DFT results

gas-phase dissociative ionization e⁻ + In(OiPr)3 → In(OiPr)2⁺ + OiPr + 2 e⁻ / B2GP-PLYP-D3(BJ)//ωB97X-D3(BJ) (remark: not checked against measurements) / minimum energy thermochemically required for the reaction at 0 K: 10.03 eV